First-principles data

According to LAK on r2SCAN geometries, GaN (P63mc) with Sb on 6.25% of the N sites (2.7×10²¹ cm⁻³) (periodic array of neutral dopants, at the undoped r2SCAN lattice, no spin-orbit coupling) (remark: not checked against measurements; the valence band edge is ill-defined) has a computed ⟨EIB⟩ − EV of the lowest gap impurity band of 0.15 eV, a computed bottom of the lowest impurity band in the gap, above the valence band edge of -0.52 eV, a computed EIB,top − E_VBM for the lowest in-gap impurity band of 0.58 eV, a lowest in-gap IB filling of 100 %, a share on Sb of the lowest impurity band in the gap of 36 % and a percentage of the lowest in-gap impurity band on the neighbors of Sb of 24 %.